Mo2SiSe2S4 (Pc) by optB86b-vdW => density ρ 3.95 g/cm^3, energy relative to the most stable decomposition products 38 meV atom⁻¹
SrTiN2 (P4/nmm) by DFT (r2SCAN) => density ρ 4.68 g/cm^3, energy relative to the most stable decomposition products -134 meV atom⁻¹, cohesive energy per atom 5.62 eV atom⁻¹
ZnGa3 (P42/mnm) by DFT (r2SCAN) => density ρ 5.95 g/cm^3, cohesive energy per atom 2.30 eV atom⁻¹, N(E_F) 0.318 per eV per atom
Sb2Te (P-3m1) by r2SCAN+rVV10 => density ρ 6.54 g/cm^3, energy relative to the most stable decomposition products 30 meV atom⁻¹, cohesive energy per atom 2.74 eV atom⁻¹, N(E_F) 0.45 per eV per atom
Hf3NiO (Cmcm) by DFT (r2SCAN) => density ρ 13.14 g/cm^3, energy relative to the most stable decomposition products -4 meV atom⁻¹, cohesive energy per atom 6.68 eV atom⁻¹, N(E_F) 0.62 per eV per atom
MgSi(BO3)2 (R-3) by r2SCAN+U => density ρ 3.45 g/cm^3
CuNi3O4 (Cmmm) by r2SCAN+U => density ρ 6.79 g/cm^3, energy relative to the most stable decomposition products 48 meV atom⁻¹
Hf3Rh2Pd5Ag10 (P4/mmm) by DFT (r2SCAN) => density ρ 11.88 g/cm^3, energy relative to the most stable decomposition products 47 meV atom⁻¹, cohesive energy per atom 4.37 eV atom⁻¹, N(E_F) 0.34 per eV per atom
HfTa3C2N2 (P4/mmm) by DFT (PBEsol) => density ρ 14.69 g/cm^3, energy relative to the most stable decomposition products 95 meV atom⁻¹, N(E_F) 0.34 per eV per atom
LiAgIn2Te4 (I-42m) by DFT (r2SCAN) => density ρ 5.30 g/cm^3, energy relative to the most stable decomposition products 8 meV atom⁻¹, cohesive energy per atom 2.86 eV atom⁻¹
CsV4S8 (C2) by DFT (r2SCAN) => density ρ 2.94 g/cm^3, energy relative to the most stable decomposition products -2 meV atom⁻¹, cohesive energy per atom 4.49 eV atom⁻¹
Hg2CdZnSe4 (P-42m) by r2SCAN+rVV10 => density ρ 6.87 g/cm^3, energy relative to the most stable decomposition products 23 meV atom⁻¹, cohesive energy per atom 2.41 eV atom⁻¹
gamma-glycine (C2H5O2N) (P31) by r2SCAN+rVV10 => density ρ 1.67 g/cm^3, energy relative to the most stable decomposition products 89 meV atom⁻¹, cohesive energy per atom 4.39 eV atom⁻¹
ZnBe2Te3 (Cmc21) by r2SCAN+rVV10 => density ρ 5.34 g/cm^3, energy relative to the most stable decomposition products 10 meV atom⁻¹, cohesive energy per atom 3.30 eV atom⁻¹
HfPdGe (F-43m) by DFT (r2SCAN) => density ρ 10.46 g/cm^3, energy relative to the most stable decomposition products 82 meV atom⁻¹, cohesive energy per atom 5.56 eV atom⁻¹
Mg15NiO16 (P4/mmm) by r2SCAN+U => density ρ 3.80 g/cm^3, energy relative to the most stable decomposition products 1 meV atom⁻¹